Simulation summary

4-cation-layer unsupported (101) slab of anatase TiO2 (space group I41/amd), 2×1 surface cell, 39 Å², top and bottom faces each with 1 substitutions of 2 Cl for one O by r2SCAN+rVV10 (remark: not checked against measurements; these methods wrongly put other TiO2 phases below rutile) => energy of formation from bulk rutile (P42/mnm), free HCl and free H2O at 0 K 120.8 meV per cation, relative energy of the corresponding bulk phase (bulk rutile, P42/mnm, taken as zero) -4.3 meV per cation